DFT results

orthorhombic CsLaCdS$_{3}$ [Cmcm, No. 63] was studied in r2SCAN, where its absorption edge at α = 10 μm⁻¹ equals 3.693 eV, its R at 589 nm equals 15.82 %, its optical constant n at 589 nm equals 2.321, its extinction coefficient κ (λ = 589 nm) equals 0.000, its optical constant n at 193 nm equals 2.089 and its extinction coefficient κ (λ = 193 nm) equals 1.352.
orthorhombic CuBSeS [I2$_{1}$2$_{1}$2$_{1}$, No. 24] (superlattice with a 1 + 1 repeat) was studied in PBEsol, where its absorption edge at α = 10 μm⁻¹ equals 2.658 eV, its R at 589 nm equals 32.46 %, its optical constant n at 589 nm equals 3.647, its extinction coefficient κ (λ = 589 nm) equals 0.063, its optical constant n at 193 nm equals 2.700 and its extinction coefficient κ (λ = 193 nm) equals 1.879.
rhombohedral RbCN [R3m, No. 160] was studied in mTASK, where its absorption edge at α = 10 μm⁻¹ equals 8.194 eV, its R at 589 nm equals 3.472 %, its optical constant n at 589 nm equals 1.458, its extinction coefficient κ (λ = 589 nm) equals 0.000, its optical constant n at 193 nm equals 1.589 and its extinction coefficient κ (λ = 193 nm) equals 0.000.
In experiments on SnSe2 (P-3m1), the refractive index is 2.88 (along c). Within MVS, SnSe2 [I-42d] is found to have an absorption edge at α = 10 μm⁻¹ of 2.877 eV, a R at 589 nm of 20.48 %, an optical constant n at 589 nm of 2.653, an extinction coefficient κ (λ = 589 nm) of 0.000, an optical constant n at 193 nm of 1.934 and an extinction coefficient κ (λ = 193 nm) of 1.622.
monoclinic LaGaTeSe [Pm, No. 6] (superlattice with a 2 + 2 repeat) was studied in PBEsol, where its absorption edge at α = 10 μm⁻¹ equals 1.676 eV, its R at 589 nm equals 49.60 %, its optical constant n at 589 nm equals 5.131, its extinction coefficient κ (λ = 589 nm) equals 1.770, its optical constant n at 193 nm equals 1.046 and its extinction coefficient κ (λ = 193 nm) equals 2.364.
orthorhombic In$_{2}$SeS [Pmn2$_{1}$, No. 31] (superlattice with a 2 + 2 repeat) was studied in r2SCANh, where its absorption edge at α = 10 μm⁻¹ equals 2.561 eV, its R at 589 nm equals 29.14 %, its optical constant n at 589 nm equals 3.346, its extinction coefficient κ (λ = 589 nm) equals 0.012, its optical constant n at 193 nm equals 1.750 and its extinction coefficient κ (λ = 193 nm) equals 2.049.
Within PBEsol, tetragonal Ga$_{2}$Se$_{2}$Te [I4$_{1}$md, No. 109] is found to have an absorption edge at α = 10 μm⁻¹ of 2.409 eV, a R at 589 nm of 30.15 %, an optical constant n at 589 nm of 3.417, an extinction coefficient κ (λ = 589 nm) of 0.239, an optical constant n at 193 nm of 1.773 and an extinction coefficient κ (λ = 193 nm) of 2.055.
Within r2SCANh, PbSeS [P21212] (2 + 2 superlattice) is found to have an absorption edge at α = 10 μm⁻¹ of 1.577 eV, a R at 589 nm of 29.03 %, an optical constant n at 589 nm of 3.079, an extinction coefficient κ (λ = 589 nm) of 0.845, an optical constant n at 193 nm of 1.631 and an extinction coefficient κ (λ = 193 nm) of 1.935.
monoclinic Mg$_{3}$ZnSe$_{2}$S$_{2}$ [Pm, No. 6] (superlattice with a 2 + 2 repeat) was studied in PBEsol, where its absorption edge at α = 10 μm⁻¹ equals 3.547 eV, its R at 589 nm equals 18.63 %, its optical constant n at 589 nm equals 2.519, its extinction coefficient κ (λ = 589 nm) equals 0.001, its optical constant n at 193 nm equals 2.184 and its extinction coefficient κ (λ = 193 nm) equals 1.540.
Within HSE06, rhombohedral ZnCdC$_{2}$N$_{4}$ [R$\bar{3}$m, No. 166] (superlattice with a 2 + 2 repeat) is found to have an absorption edge at α = 10 μm⁻¹ of 5.212 eV, a R at 589 nm of 12.50 %, an optical constant n at 589 nm of 2.094, an extinction coefficient κ (λ = 589 nm) of 0.000, an optical constant n at 193 nm of 2.171 and an extinction coefficient κ (λ = 193 nm) of 1.315.
K₆OSeS [P-3m1] (superlattice period 2 + 2) was studied in CAM-B3LYP, where its absorption edge at α = 10 μm⁻¹ equals 6.420 eV, its R at 589 nm equals 6.244 %, its optical constant n at 589 nm equals 1.666, its extinction coefficient κ (λ = 589 nm) equals 0.000, its optical constant n at 193 nm equals 2.060 and its extinction coefficient κ (λ = 193 nm) equals 0.152.
Within OFR2, HfTiZr2S2Se6 [Pm] (1 + 1 superlattice) is found to have an absorption edge at α = 10 μm⁻¹ of 1.358 eV, a R at 589 nm of 45.06 %, an optical constant n at 589 nm of 3.547, an extinction coefficient κ (λ = 589 nm) of 2.269, an optical constant n at 193 nm of 1.597 and an extinction coefficient κ (λ = 193 nm) of 1.829.
SnGeSe4 [P2221] (4 + 4 superlattice) was studied in r2SCAN+D3(BJ), where its absorption edge at α = 10 μm⁻¹ equals 2.316 eV, its R at 589 nm equals 29.10 %, its optical constant n at 589 nm equals 3.341, its extinction coefficient κ (λ = 589 nm) equals 0.059, its optical constant n at 193 nm equals 1.905 and its extinction coefficient κ (λ = 193 nm) equals 1.800.
orthorhombic AlGaSSe$_{2}$ [Pmm2, No. 25] (superlattice with a 2 + 2 repeat) was studied in PBEsol, where its absorption edge at α = 10 μm⁻¹ equals 3.303 eV, its R at 589 nm equals 21.13 %, its optical constant n at 589 nm equals 2.701, its extinction coefficient κ (λ = 589 nm) equals 0.000, its optical constant n at 193 nm equals 1.893 and its extinction coefficient κ (λ = 193 nm) equals 2.260.
trigonal Cs$_{3}$Rb$_{3}$TeSe$_{5}$ [P31m, No. 157] (superlattice with a 2 + 2 repeat) was studied in PBEsol, where its absorption edge at α = 10 μm⁻¹ equals 2.943 eV, its R at 589 nm equals 15.28 %, its optical constant n at 589 nm equals 2.283, its extinction coefficient κ (λ = 589 nm) equals 0.033, its optical constant n at 193 nm equals 1.293 and its extinction coefficient κ (λ = 193 nm) equals 1.099.
Within rSCAN, LaYAl2O6 [P4/mmm] (1 + 1 superlattice) is found to have an absorption edge at α = 10 μm⁻¹ of 5.172 eV, a R at 589 nm of 12.79 %, an optical constant n at 589 nm of 2.113, an extinction coefficient κ (λ = 589 nm) of 0.000, an optical constant n at 193 nm of 2.475 and an extinction coefficient κ (λ = 193 nm) of 0.793.
Within HSE06, La4Se3S3 [P-1] (2 + 2 superlattice) is found to have an absorption edge at α = 10 μm⁻¹ of 2.931 eV, a R at 589 nm of 25.97 %, an optical constant n at 589 nm of 3.076, an extinction coefficient κ (λ = 589 nm) of 0.079, an optical constant n at 193 nm of 2.285 and an extinction coefficient κ (λ = 193 nm) of 2.178.
Experiment gives TiO2 (P42/mnm) a refractive index of 2.616 (rutile, at 589 nm, lower of two principal indices). rutile titanium dioxide was studied in AM05, where its absorption edge at α = 10 μm⁻¹ equals 2.580 eV, its R at 589 nm equals 29.68 %, its optical constant n at 589 nm equals 3.393, its extinction coefficient κ (λ = 589 nm) equals 0.016, its optical constant n at 193 nm equals 2.100 and its extinction coefficient κ (λ = 193 nm) equals 1.107.
When CuGaS2 (I-42d) is measured, the refractive index is 2.67 (chalcopyrite). Within HSE06, chalcopyrite copper gallium sulfide is found to have an absorption edge at α = 10 μm⁻¹ of 3.491 eV, a R at 589 nm of 20.02 %, an optical constant n at 589 nm of 2.620, an extinction coefficient κ (λ = 589 nm) of 0.003, an optical constant n at 193 nm of 2.632 and an extinction coefficient κ (λ = 193 nm) of 1.024.
Within r2SCAN+rVV10, orthorhombic Ca$_{2}$PN$_{3}$ [Cmc2$_{1}$, No. 36] is found to have an absorption edge at α = 10 μm⁻¹ of 3.744 eV, a R at 589 nm of 14.20 %, an optical constant n at 589 nm of 2.209, an extinction coefficient κ (λ = 589 nm) of 0.000, an optical constant n at 193 nm of 2.401 and an extinction coefficient κ (λ = 193 nm) of 1.035.
In the lab, CdO (Fm-3m) shows a refractive index of 2.49 (monteponite (halite type), at 589 nm). B1 cadmium oxide was studied in r2SCAN+D3(BJ), where its absorption edge at α = 10 μm⁻¹ equals 2.301 eV, its R at 589 nm equals 19.88 %, its optical constant n at 589 nm equals 2.538, its extinction coefficient κ (λ = 589 nm) equals 0.391, its optical constant n at 193 nm equals 1.971 and its extinction coefficient κ (λ = 193 nm) equals 0.695.
tetragonal lithium metathioborate [I$\bar{4}$2d, No. 122] was studied in DSH, where its absorption edge at α = 10 μm⁻¹ equals 5.906 eV, its R at 589 nm equals 15.24 %, its optical constant n at 589 nm equals 2.280, its extinction coefficient κ (λ = 589 nm) equals 0.000, its optical constant n at 193 nm equals 3.679 and its extinction coefficient κ (λ = 193 nm) equals 0.628.
Within SCAN, orthorhombic ScInN$_{2}$ [Cmmm, No. 65] (superlattice with a 1 + 1 repeat) is found to have an absorption edge at α = 10 μm⁻¹ of 3.400 eV, a R at 589 nm of 20.14 %, an optical constant n at 589 nm of 2.628, an extinction coefficient κ (λ = 589 nm) of 0.000, an optical constant n at 193 nm of 2.063 and an extinction coefficient κ (λ = 193 nm) of 2.096.
Within r2SCAN, orthorhombic Ga$_{4}$Se$_{4}$TeS [Imm2, No. 44] (superlattice with a 1 + 1 repeat) is found to have an absorption edge at α = 10 μm⁻¹ of 3.029 eV, a R at 589 nm of 21.85 %, an optical constant n at 589 nm of 2.756, an extinction coefficient κ (λ = 589 nm) of 0.003, an optical constant n at 193 nm of 1.954 and an extinction coefficient κ (λ = 193 nm) of 1.935.